Simulation summary

According to LDA, the V_In⁰ defect (site 2 of 2) in In2GaAl3P6 (#156) (36-site supercell, all Δμ = 0 relative to the elemental phases) (remark: doubtful: it includes the strain energy of another functional's geometry) has an energy of formation of 4.05 eV.

According to PBEsol, a neutral Sc vacancy (site 2 of 3) in YSc6InN8 (P4/mmm) (32-atom cell, from the pure elements) (remark: doubtful) has an energy of formation of 9.45 eV.

At the HSE06 level, the V_Ru⁰ defect in LaFeRuGe2 (#119) (25-site supercell, all Δμ = 0 relative to the elemental phases) (remark: doubtful: it includes the strain energy of another functional's geometry) shows an energy of formation of -3.93 eV.

At the r2SCAN level, a neutral H interstitial in ZrInSb2 (Amm2) (24-atom cell, from the pure elements) shows an energy of formation of 0.76 eV.

At the PBEsol level, the V_Ti⁰ defect in Ti2RuB2 (#127) (30-site supercell, all Δμ = 0 relative to the elemental phases) shows an energy of formation of 5.49 eV.

According to r²SCAN+D3(BJ), the Ag_Pd⁰ defect in Pd2AgZn (#123) (32-site supercell, all Δμ = 0 relative to the elemental phases) has an energy of formation of 0.58 eV.

At the PBEsol level, the Ga_i⁰ defect in InGa2As3 (#115) (24-site supercell, all Δμ = 0 relative to the elemental phases) shows an energy of formation of 2.17 eV.

According to r2SCAN, a neutral Sn vacancy (site 2 of 3) in InAuNiSn (P3m1) (36-atom cell, from the pure elements) (remark: doubtful) has an energy of formation of 1.90 eV.